DFT results

Within PBEsol ΔSCF on r²SCAN+rVV10 geometries, a surface Ru atom (bonded to H, O and 9 Ru, and to Si of the adsorbate; 1.0 Å below the adsorbate-free surface's top heavy atom; one of 2 alike) beside reacted SiH3(NMe2) (split into C2H7NSi (on Ru) and 2 × H (on Ru)) on Ru(0001), with a quarter layer of O in hcp hollows (2×2) (coverage 0.99 per nm²) (remark: its lab check passed, but had no case like this; other products may be lower) is found to have a Ru 3d5/2 BE (vs. EF, one-point calibration to experiment) of 279.93 eV and a ruthenium 3d5/2 core-electron binding energy shift (ΔCEBE) from the same level in the substrate of -0.06 eV.